Simulation summary

Formula  Space group  Theory  Remark  Net moment [μB per atom]
Hf3NbTe2  P4mm  r²SCAN+D4  -  0.00
LaMn4Al8  I4/mmm  r2SCAN meta-GGA  -  0.00
Ti2Fe2Ru2SnSb  R-3m  r2SCAN meta-GGA  -  0.00
MnTiO3-I  -  r²SCAN+U  -  0.00
LaAuGe  P63mc  r2SCAN meta-GGA  -  0.00
Y3Ir  Pnma  r2SCAN meta-GGA  -  0.00
RbS  Immm  r²SCAN+rVV10  -  0.00
Ge2Sb4Te5  R-3m  DFT (PBE)  -  0.00
Rb2As4O7  C2  r2SCAN meta-GGA  -  0.00
wurtzite LiI  -  r²SCAN+rVV10  -  0.00
TlPtO3  Fd-3m  r2SCAN meta-GGA  -  0.00
SrInAlSe4  Ama2  r²SCAN+rVV10  -  0.00
CsMn3ZnSb3  Pma2  r2SCAN meta-GGA  -  0.00
K5Ag3F12  P-1  r2SCAN meta-GGA  -  0.00
Mn2V3O8  R-3m  r2SCAN meta-GGA  the magnetic order is undecided  0.00
Y(OH)Se·H2O  Pmm2  r²SCAN+rVV10  -  0.00
CoB2O4  P21/c  r²SCAN+U  -  0.00
Ba2OTe  I4/mcm  r²SCAN+rVV10  -  0.00
ScTiSi2  Amm2  r2SCAN meta-GGA  -  0.00
Na2U3F12  P3  r2SCAN meta-GGA  the magnetic order is undecided  0.47
PdAu2Cd2  I4/mmm  r2SCAN meta-GGA  -  0.00
Lu5IrPb4  P4/mcc  r2SCAN meta-GGA  -  0.00
Li2Mg(CO3)2  R-3  r²SCAN+rVV10  -  0.00
Lu10Mn12AlC18  I-43m  r2SCAN meta-GGA  -  0.00
Li5BC2  R-3m  r2SCAN meta-GGA  -  0.00
Gd2CdGe2  P4/mbm  r2SCAN meta-GGA  -  0.00
ZrTi2N4  R-3m  r2SCAN meta-GGA  -  0.00
CsCuTiSe3  Cmcm  r2SCAN meta-GGA  -  0.00
KNb2CTe2  P-3m1  r2SCAN meta-GGA  -  0.00
Li2Fe5O8  P1  r²SCAN+U  -  0.27
Ga2SO2(SO4)2F2  Cm  r²SCAN+rVV10  -  0.00
Nb6Ni7 mu phase  -  DFT (PBE)  -  0.00